Within r2SCAN, a neutral missing silicon atom (v_{Si}) in LiSi11BO24 (space group C2) (Si-rich chemical potentials) is found to have a formation energy E_f of 12.92 eV.

Within r2SCAN, the (22-1) surface of Nb3Os2CuSn3 (space group Cc) (remark: may be polar) is found to have a surface energy σ of 2.04 J/m2.

Within r2SCAN, against HSE06's band edges, hydrogen in an interstitial position (H_{i}) in GaAlS3 (space group Cc) is found to have a H_i donor level below the CBM of 1.28 eV, an acceptor charge transition level referenced to the VBM of 2.12 eV and an ionization energy of the deepest defect level, measured from the nearer band edge of 1.28 eV.

Within r2SCAN, the (10-12) surface of Mg2ThN2 (space group P-3m1) is found to have a surface energy σ of 0.81 J/m2.

Within r2SCAN+rVV10, wulfenite (PbMoO4) is found to have a computed band gap E_g of 2.86 eV.

Cd4SiSe6 (space group Cc) was studied in r2SCAN+rVV10, where its magnetic moment equals 0.00 μ_B/atom.

Li2PbCl6 (space group P-31m) was studied in HSE06, where its computed band gap E_g equals 2.73 eV.

Within the study of a defect (r2SCAN+rVV10, against HSE06's band edges), tellurium-site antimony (Sb_{Te}) in Li3AlTe3 (space group C222_1) is found to have a defect formation energy E_f (E_F at midgap, most favorable chemical potentials) of 1.02 eV.

The (111) surface of Sm2PtGe3 (space group Pmm2) was studied in r2SCAN, where its surface energy σ equals 0.92 J/m2.

Within our DFT code (PBEsol), AlN: AlN with 3 N, 1 Sc and 1 Si added, and 2 Al removed, in charge state +1, structure c873f2 is found to have an energy relative to the initial configuration of -0.32 eV.

the full-Heusler Ru2VGa(331) surface was studied in r2SCAN+rVV10, where its surface energy σ equals 3.27 J/m2.

Within HSE06, pucherite (BiVO4) is found to have a computed band gap E_g of 3.66 eV.

Within VASP (PBEsol), Be-doped CuGaSe2 (10^19 cm⁻³) grown at 850 °C with an anion share of 1 and a Cu share of 1 (remark: in holes, at the solubility limit) is found to have a log10 of the doping limit in cm⁻³ of 21.03.

the Pb2HfO6(100) surface (space group Pbcn) was studied in HSE06, with the vacuum from r2SCAN+rVV10, where its HSE06 ionization potential equals 9.16 eV and its E_vac − E_C (HSE06) equals 6.80 eV.

Within PBE, a surface with H-Si-O-Si(O)(O)-OCH3 dimer units is found to have a strain plus steric repulsion energy of 0.31 eV per dimer and an ionization energy E_I of 4.14 eV.

+1.5%-strained GaAs with one Sn atom knocked off its site was studied in PBEsol Born-Oppenheimer dynamics with relativistic knock-on kinematics, where its threshold electron energy for displacement equals 367 keV.